Computed values

Task: estimate the rev-vdW-DF2 result for LiAlSi (P4/nmm).
Answer: average DOS within approximately ±0.2 eV of the Fermi level 0.147 states/eV per atom

Task: estimate the r²SCAN result for a Bi substitutional on Zr in Ba2TiZrO6 (Fm-3m, no. 225) (1 in every 4 substituted).
Answer: theoretical energy gap between occupied and unoccupied states 0.000 eV

Q: What does GGA-PBEsol give for MnFeCo (Fmm2, no. 42) (remark: doubtful)?
A: The average DOS within approximately ±0.2 eV of the Fermi level is 1.584 states/eV per atom, the average Fermi velocity is 2.345 10⁵ m/s and the spin polarization around the Fermi energy is 7.76 %.

Q: What does GGA-PBEsol give for a Cl substitutional on N (site 5 of 7) in Hf2ZrTi4N7 (I4mm, no. 107) (doped with 14.3% chlorine)?
A: The average DOS within approximately ±0.4 eV of the Fermi level is 0.420 states/eV per atom.